Computed values

Crystal & Space group & Case & Method & Remark & Mean distance to the nearest neighbour [Å] & Distance between the film's outermost nuclei [Å] & Shortest distance between two atoms [Å] \\
\hline
SrPt2GaAl & I-4m2 & (100) surface, 4.2 Å film & r²SCAN & - & 2.575 & 2.127 & 2.418 \\
(001) scheelite EuVO$_{4}$ surface & - & 11.3 Å film & PBEsol & - & 1.818 & 10.27 & 1.681 \\
Sr3Pd2Ge4 & C2/m & (110) surface, 7.8 Å film & r²SCAN & - & 2.645 & 6.405 & 2.401 \\
Ag5SnSe6 & C2/m & (010) surface, 17.3 Å film & r²SCAN & - & 2.679 & 15.36 & 2.643 \\
La2Au6Al & P-3m1 & (11-20) surface, 12.5 Å film & r²SCAN & - & 2.717 & 12.38 & 2.519 \\
FrICl₂ & R3̄m & (112̄0) slab, thickness t = 9.5 Å & HSE06 & - & 2.828 & 6.823 & 2.541 \\
(110) Ti$_{4}$Fe$_{5}$Ga surface & P4/mmm, no. 123 & 8.2 Å film & r²SCAN & doubtful & 2.504 & 7.486 & 2.439 \\
SmMnSi & P4/nmm & (100) surface, 3.9 Å film & PBEsol & - & 2.556 & 2.384 & 2.362 \\
Ag4Zn5Al & P4/mmm & (110) surface, 7.9 Å film & PBEsol & - & 2.730 & 6.133 & 2.678 \\
BaMnRuP2 & I-4m2 & (100) surface, 5.8 Å film & PBEsol & - & 2.452 & 4.052 & 2.218 \\
Ni3Ga2Al & P4/mmm & (110) surface, 8.1 Å film & r²SCAN & - & 2.432 & 6.449 & 2.379 \\
(100) CsVSSe$_{2}$ surface & P$\bar{1}$, no. 2 & 10.9 Å film & r²SCAN & - & 2.519 & 9.654 & 2.171 \\
(10$\bar{1}$1) Sr$_{6}$Pt$_{2}$Pd surface & P$\bar{3}$1m, no. 162 & 14.1 Å film & r²SCAN & - & 2.981 & 13.17 & 2.907 \\
(11$\bar{2}$0) TiCo$_{2}$Al$_{2}$ surface & R3m, no. 160 & 4.1 Å film & PBEsol & - & 2.317 & 3.109 & 2.165 \\
(110) Y$_{4}$RuPt$_{3}$ surface & P4/mmm, no. 123 & 12.1 Å film & r²SCAN & - & 2.898 & 9.867 & 2.748 \\
Mn2ZnC & R-3m & (11-20) surface, 5.6 Å film & PBEsol & - & 2.037 & 4.268 & 1.852 \\